{"compound": "Sr3Ga3N5", "space_group": "P-1", "system": "at 600 K", "method": "DFT-r2SCAN", "phonon frequency at which cumulative κ_lat reaches 50% of the total [1/cm]": 45, "phonon frequency at which cumulative κ_lat reaches 90% of the total [1/cm]": 158}
{"compound": "orthorhombic Ca5Sn2P6", "space_group": "#55", "system": "at 300 K", "method": "DFT-r2SCAN", "phonon frequency at which cumulative κ_lat reaches 50% of the total [1/cm]": 52, "phonon frequency at which cumulative κ_lat reaches 90% of the total [1/cm]": 144}
{"compound": "Ta3B4", "space_group": "Immm", "system": "at 300 K", "method": "DFT-r2SCAN", "phonon frequency at which cumulative κ_lat reaches 50% of the total [1/cm]": 117, "phonon frequency at which cumulative κ_lat reaches 90% of the total [1/cm]": 176}
{"compound": "orthorhombic Ba2HgS3", "space_group": "#62", "system": "at 300 K", "method": "r2SCAN+rVV10", "phonon frequency at which cumulative κ_lat reaches 50% of the total [1/cm]": 30, "phonon frequency at which cumulative κ_lat reaches 90% of the total [1/cm]": 89}
{"compound": "hexagonal KSnAs", "space_group": "#186", "system": "at 300 K", "method": "r2SCAN+rVV10", "phonon frequency at which cumulative κ_lat reaches 50% of the total [1/cm]": 44, "phonon frequency at which cumulative κ_lat reaches 90% of the total [1/cm]": 81}
{"compound": "tetragonal Gd2Pd2O5", "space_group": "#84", "system": "at 600 K", "method": "DFT-r2SCAN", "phonon frequency at which cumulative κ_lat reaches 50% of the total [1/cm]": 51, "phonon frequency at which cumulative κ_lat reaches 90% of the total [1/cm]": 191}
{"compound": "monoclinic Mg(VO)2(PO4)2", "space_group": "#12", "system": "at 600 K", "method": "r2SCAN+U", "phonon frequency at which cumulative κ_lat reaches 50% of the total [1/cm]": 87, "phonon frequency at which cumulative κ_lat reaches 90% of the total [1/cm]": 363}
{"compound": "orthorhombic MgCrBO4", "space_group": "#62", "system": "at 600 K", "method": "r2SCAN+U", "phonon frequency at which cumulative κ_lat reaches 50% of the total [1/cm]": 122, "phonon frequency at which cumulative κ_lat reaches 90% of the total [1/cm]": 260}